First-principles data

formula, functional, remark, jump rate per path over the step edge to the lower terrace at 25 °C [s⁻¹], jump rate per path over the step edge to the lower terrace at 100 °C [s⁻¹], jump rate per path over the step edge to the lower terrace at 250 °C [s⁻¹], jump rate per path over the step edge to the lower terrace at 400 °C [s⁻¹]
"Hf/Pt(100), single adatom at a close-packed step", transition-state theory on RPBE with r²SCAN+rVV10's prefactor, "the same calculation in r2SCAN+rVV10 missed its lab check on barriers; the adatom is metastable, as it's lower once it enters or rearranges the surface", 1.7e-18, 1.9e-12, 1.5e-05, 0.10